Calculated properties

RPBE + harmonic transition-state theory on rescaled r²SCAN geometries and vibrations run on Pd in Fm-3m, H migration by the interstitial mechanism, no tunneling, under 1 bar of H2, as if the solution stayed dilute and no compound formed (remark: the same calculation in r2SCAN missed its lab check on activation energies; run without spin, though r2SCAN would give the crystal moments) finished: log10 of the permeability in atoms/(m s) (400 °C) = 18.1, log10 of the permeability in atoms/(m s) (800 °C) = 18.6
r²SCAN+rVV10 run on H2S on the clean W-terminated WC(0001) surface, intact molecule, surface coverage 1.14 nm^-2 (remark: at best metastable, as a reacted form is lower in r2SCAN+rVV10) finished: net Bader charge on the adsorbate = -0.31 e, work function change on adsorption = -0.95 eV
RPBE//rev-vdW-DF2 run on CH2CCHCH + O → CHCHCCH + OH reaction with all species adsorbed on Rh(111) finished: activation barrier from the separately adsorbed reactants = 1.52 eV
RPBE on rescaled r²SCAN geometries run on NiSi2 in No. 225, free-standing (110) slab, 3.05 nm thick,, number of atomic layers N = 16 finished: density of states at the Fermi level = 0.272 states/(eV atom)
ωB97M-V//ωB97X-D3(BJ) run on gaseous Ag(PMe3), name: (trimethylphosphine)silver finished: Ag 5s share of the extra electron's orbital in the fragmented anion = 97 %, root-mean-square radius of the extra electron's orbital in the fragmented anion = 2.3 Å
transition-state theory on optB88-vdW//r²SCAN+rVV10 (no better than guessing on published processes) run on clean Mo(110) compared with amorphous Ta2O5 with an OH density of 4.7 nm⁻², initial uptake of MoOCl4 with no inhibitor, gas-phase precursor at a pressure of 10 Pa (remark: r2SCAN+rVV10 missed its lab check on sticking probabilities; first steps on ideal surfaces, not a film's selectivity; one patch of a glass that a learned potential made; the slab has a lower form; this approach missed its lab check on selectivity; uptake on Mo(110) may be too high) finished: log10 of the uptake rate on Mo(110) over that on Ta2O5 (250 °C) = 0.0, log10 of the uptake rate on Mo(110) over that on Ta2O5 (400 °C) = 0.0, log10 of the uptake rate on Mo(110) over that on Ta2O5 (550 °C) = 0.0
PBE0-D3(BJ) run on the gas-phase reaction TiCl3(OiPr) → TiCl3(OH) + propene (remark: not checked against measurements) finished: reaction enthalpy at 298 K = 98.8 kJ/mol, reaction entropy at 298 K and 1 bar = 187 J/(mol K)
RPBE//rev-vdW-DF2 run on reaction CH3CH2OH(g) → 1/2 CO2(g) + 3/2 CH4(g) (remark: not checked against measurements) finished: electronic reaction energy = -0.92 eV, reaction free energy with each gas at 1 bar (200 °C) = -1.61 eV, reaction free energy with each gas at 1 bar (300 °C) = -1.72 eV, reaction free energy with each gas at 1 bar (400 °C) = -1.84 eV
DFT-r2SCAN run on amorphous In-Ga-Zn-O (In:Ga:Zn = 2:1:1), In atom (bonded to 5 O at 2.04 to 2.17 Å), defect-free quenched configuration #2 (remark: such values missed their lab check, which had only other elements; a learned potential made the glass) finished: quadrupole coupling C_Q of ¹¹⁵In = 223 MHz, field-gradient asymmetry η = 0.53
r²SCAN-D4//ωB97X-D3(BJ) run on gas-phase formation of SiHBr3 and BH2Br from SiBr4 and BH3 via ligand exchange (remark: not checked against measurements) finished: reaction enthalpy at 298 K = -13.1 kJ/mol
r²SCAN+rVV10//rev-vdW-DF2 run on adsorbed SiN on the Ni-terminated (100) surface of δ-Ni2Si (axis convention b < a < c) (remark: the same calculation in rev-vdW-DF2 missed its lab check) finished: formation energy (against NH3(g), SiH4(g) and H2(g)) = -0.10 eV
r²SCAN+rVV10 run on La-substituted wurtzite Zn0.67Mg0.33O (cation-site fraction 12.5%) with compensating cation vacancies (cation-site fraction 6.25%), cell and ions relaxed to zero stress, single Zn23Mg16La6O48 SQS cell (remark: not checked against measurements) finished: lattice constant a = 3.324 Å, lattice constant c = 5.135 Å
PBEsol ΔSCF on HSE06 geometries run on model 2 of the SiO2/Si(001) interface, Si atom (bonded to 4 Si at 2.32 to 2.39 Å; 2.5 Å from the defect's centre; 1.4 Å into the Si from the interface) at an O vacancy with added H (charge 0; spin moment 1 μB; 1.1 Å into the Si from the interface) in a stack (remark: atoms' shifts narrowly missed their lab check; one small model of the interface; the mean of any spin-split line; the passivant doesn't stay bonded at the defect; the frozen core made Si's shifts 12% too large in test molecules) finished: core-level Si 2p binding-energy shift (relative to the same atom without the defect) = -0.76 eV
RPBE on rescaled r²SCAN geometries run on RuAl in No. 221, O bound to the Ru vacancy, O coordination: 2 Al + 3 Ru (remark: not checked against measurements) finished: binding energy of interstitial O to the vacancy (positive if they attract, without zero-point energy) = 0.98 eV, binding energy of interstitial O to the vacancy (positive if they attract, with zero-point energy from r2SCAN) = 0.98 eV
RPBE//rev-vdW-DF2 run on the reaction Hf(NH)Cl* → HfNCl* + H* on Hf/N-terminated HfN(100) (remark: this method puts whole depositions too far uphill; the program warned about an electronic state) finished: reaction energy (each species adsorbed separately) = 0.37 eV
PBE0-D3(BJ) run on gas-phase reaction SnEt4 + NH3 → SnEt3(NH2) + C2H6 finished: magnitude of the transition state's imaginary frequency = 1077 cm-1, N-H distance in the transition state (breaking bond) = 1.170 Å, Sn-C distance in the transition state (breaking bond) = 2.715 Å, C-H distance in the transition state (forming bond) = 1.577 Å, Sn-N distance in the transition state (forming bond) = 2.222 Å
rev-vdW-DF2//PBE0-D3(BJ) run on gas-phase reaction Al(CH3)2Br → Al(CH2)Br + CH4 (remark: the same calculation in ωB97M-V missed its lab check on main-group barriers) finished: activation enthalpy at 298 K (one step) = 301.4 kJ/mol
DFT-PBEsol run on wurtzite AlN with Sc on 16.7% of the cation sites, (0001) film at -3% biaxial strain, one quasi-random Al40Sc8N48 cell, single domain (remark: not checked against measurements) finished: piezoelectric constant e33 = 1.25 C/m², piezoelectric constant e31 = -0.80 C/m², piezoelectric constant e15 = -0.53 C/m², piezoelectric constant e31,f of a clamped film = -1.27 C/m²
transition-state theory on optB88-vdW//r²SCAN+rVV10 (no better than guessing on published processes) run on uncovered Ru(0001) compared with a SiOCH surrogate, methylated amorphous SiO2 carrying 2.8 Si-bound CH3 and 1.4 OH per nm², initial uptake of bis(ethylcyclopentadienyl)ruthenium after the inhibitor chlorotrimethylsilane (100 Pa; a full layer wherever it stays), gas-phase precursor at a pressure of 10 Pa (remark: r2SCAN+rVV10 missed its lab check on sticking probabilities; first steps on ideal surfaces, not a film's selectivity; one patch of a glass that a learned potential made; the slab may have a lower form; this approach missed its lab check on selectivity; uptake on Ru(0001) may be too high; uptake on SiOCH may be too high) finished: log10 of the uptake rate on Ru(0001) over that on SiOCH (250 °C) = 14.7
ωB97M-V//r²SCAN+rVV10 run on AlMeCl2 adsorbed on bare Ge(100), with buckled dimers (p(2×2)), coverage 0.78 per nm², intact (remark: the same calculation in r2SCAN+rVV10 missed its lab check; counts from the monomer, though the vapour can be largely dimers) finished: adsorption energy (negative if bound) = -1.79 eV
DFT-HSE06 run on 4H-SiC, Va_C–Va_Si, 4H polytype, charge 0, spin 1, on the hexagonal site of Si and the quasi-cubic site of C, about Cs symmetry, nucleus: Si with 4 C at 1.83 to 1.90 Å, 1.83 Å from the atom with the most spin (remark: the ground state is unsure; the isotropic part lacks core polarization) finished: isotropic ²⁹Si hyperfine coupling a = 11.3 MHz, axial ²⁹Si hyperfine coupling b (A∥ = a + 2b) = -0.52 MHz
DFT-HSE06 run on polar orthorhombic Hf0.5Zr0.5O2 containing Ge on 6.25% of cation sites and uncompensated V_O on 1.56% of O sites, cell and ions relaxed to zero stress, single Hf15Zr15Ge2O63 SQS cell (remark: not checked against measurements) finished: theoretical band gap (counting any defect levels) = 3.84 eV
ωB97M-V/SMD//B3LYP-D4 with no outer waters run on the aqueous equilibrium [Ga(H2O)6]³⁺ + C10H12N2O8⁴⁻ ⇌ [Ga(C10H12N2O8)]⁻ + 6 H2O, ligand, in any protonation state: ethylenediaminetetraacetate (remark: this method missed its lab check; the method's mean absolute error on like measurements is 8.1 log units) finished: log10 of the binding constant at 25 °C = 71.0, standard Gibbs energy of reaction at 25 °C = -405.4 kJ/mol
r²SCAN molecular dynamics run on clean (100)-oriented tungsten surface, one impact of a neutral 15 eV He atom, normal impact, in-plane distance from the aim point 1.08 Å for outermost-layer W and 1.44 Å for W at depth 1.5 Å, sample at 0 K, depths referenced to the topmost host atom, negative outward (remark: one trajectory, not a mean) finished: distance from the projectile to its nearest atom (at 0.5 fs) = 3.49 Å, distance from the projectile to its nearest atom (at 2.9 fs) = 2.88 Å, distance from the projectile to its nearest atom (at 5.3 fs) = 2.29 Å, distance from the projectile to its nearest atom (at 7.8 fs) = 1.75 Å, distance from the projectile to its nearest atom (at 10.5 fs) = 1.35 Å, distance from the projectile to its nearest atom (at 13.6 fs) = 1.52 Å
r²SCAN-D4//PBE0-D3(BJ) run on gas-phase reaction SiF(CH3)3 → SiF(CH2)(CH3) + CH4 (remark: the same calculation in ωB97M-V missed its lab check on main-group barriers) finished: activation enthalpy at 298 K (one step) = 350.6 kJ/mol
a collision-limit estimate on CCSD(T)//PBE0-D3(BJ) run on gas-phase reaction Cr(C6H6)(CO)3 → Cr(C6H6)(CO)2 + CO (remark: not checked against measurements; a ground state's spin is unsure; the program warned about an electronic state) finished: log10 of an upper bound on the high-pressure rate constant in s⁻¹ (200 °C) = -3.8, log10 of an upper bound on the high-pressure rate constant in s⁻¹ (300 °C) = 0.2, log10 of an upper bound on the high-pressure rate constant in s⁻¹ (400 °C) = 3.0
DFT-r2SCAN run on amorphous indium zinc oxide with an atomic In:Zn ratio of 1:1, O atom (bonded to 1 In and 3 Zn at 1.88 to 2.34 Å), defect-free quenched configuration #2 (remark: such values missed their lab check; a learned potential made the glass) finished: quadrupole coupling C_Q of ¹⁷O = -1.67 MHz, field-gradient asymmetry η = 0.56
HSE06 ΔSCF on r²SCAN geometries run on GaAs, O_As–Si_As, charge 0, atom: O with 3 Ga at 2.02 Å, part of the defect (remark: such values missed their lab check; one k-point can split like atoms by about 0.3 eV) finished: core-level O 1s binding-energy shift (relative to O on As's site at charge +1) = -0.20 eV
DFT-r2SCAN run on low-density a-InGaZnO4 (ρ = 5.53 g/cm³), O atom (bonded to 2 In and 1 Zn; 3.20 Å from the defect) at an O vacancy (charge +2; the missing O was bonded to 3 In and 1 Ga; nearest metals Ga at 2.1 Å, In at 2.3 Å, In at 2.6 Å, In at 2.6 Å and Ga at 3.3 Å) (remark: such values missed their lab check; a learned potential made the glass; includes a lasting rearrangement of the glass) finished: quadrupole coupling C_Q of ¹⁷O = 4.81 MHz, field-gradient asymmetry η = 0.58
r²SCAN + T-matrix and Boltzmann transport run on alpha-Al2O3 in R-3c, Ag on Al's site, charge -2, Ag relaxed off the site, no free-carrier scattering, 1e20 defects/cm³, averaged over directions (remark: this method missed its lab check on dopants that give free carriers; the defect's scattering is probably a little low; may not be converged in the phonon mesh) finished: lattice thermal conductivity at 300 K (free paths limited by boundaries to 20 nm) = 10.4 W/(m K), lattice thermal conductivity at 300 K (free paths limited by boundaries to 100 nm) = 15.6 W/(m K), lattice thermal conductivity at 300 K (free paths limited by boundaries to 1000 nm) = 21.5 W/(m K)
DFT-PBEsol run on a stack of amorphous HfO2 between Pt(111) electrodes, interface 1 (remark: one small model of the interface; the same calculation in HSE06 failed its lab check) finished: electron barrier from the Fermi level to the oxide's CBM = 2.36 eV
ωB97M-V/SMD//B3LYP-D4 with 12 explicit outer waters plus a DLPNO-CCSD(T) correction found without them run on the aqueous equilibrium [Sn(OH)(H2O)5]³⁺ ⇌ [Sn(OH)2(H2O)4]²⁺ + H⁺ (remark: the same calculation in ωB97M-V/SMD missed its lab check; the method's mean absolute error on like measurements is 1.9 log units) finished: pKa at 25 °C = -2.6